DFT results

formula, space group, theory, bulk modulus K [GPa]
Pt7Ag6, R-3m, EAM (force field), 156
MnCoAlB2, Amm2, r2SCAN meta-GGA, 235
W4CoCuAl10, Pmmm, GGA-PBEsol, 166
Hf3N, P6322, PET-MAD-S 1.6 (machine-learned potential), 146
Sr3NbAl2O9, P-3m1, HSE12s, 186
PdPtSn2S8, P-1, r2SCAN+D3(BJ), 46
Pd3Te4, Fd-3m, HSE12s, 82
ZrIrP, Pnma, PET-OMat-S (machine-learned potential), 212